Computed values

formula  case  functional  remark  result
polar o-phase (Pca21) ZrO2 (111) film with 5 layers of metal ions and vacuum on both sides  c is the polar axis, O adatoms bound as peroxide, 1 per 46 Å² on each surface  one-shot HSE06 on r2SCAN+rVV10 orbitals and geometries  not checked against measurements; includes the effect of the field from its faces' net charge; it may have no barrier to the lower form; only metastable  ΔE per O added as peroxide (from bare film + O2, ΔE < 0 favourable) 0.359 eV
unsupported 6-cation-layer HfO2 (110) slab cleaved from the tetragonal P42/nmc phase  Miller indices referred to a 3.6 × 3.6 × 5.2 Å cell, 1 NH3 adsorbed per 26 Å² surface cell on each side  one-shot HSE06 on r2SCAN+rVV10 orbitals and geometries  not checked against measurements; it may have no barrier to the lower form; the bare film was held to its symmetry; only metastable  integral adsorption energy per NH3, starting from the uncovered film (negative for exothermic uptake) -1.057 eV
a free-standing (001) film of 6 cation layers cut from tetragonal (P42/nmc) Hf0.5Zr0.5O2  indexed on a 3.6 × 3.6 × 5.2 Å cell, Hf and Zr in alternate planes, with 1 × (O replaced by 2 Cl) on each face per 26 Å² cell  one-shot HSE06 on r2SCAN+rVV10 orbitals and geometries  not checked against measurements; the bare film is only metastable; it may have no barrier to the lower form; only metastable  total-energy change per oxygen atom of the bare film replaced by 2 Cl, with uptake of HCl and release of H2O (exothermic if negative) -0.098 eV; Δ(E_vac − E_VBM) relative to the bare film (bulk VBM, mean of the two faces) 1.06 eV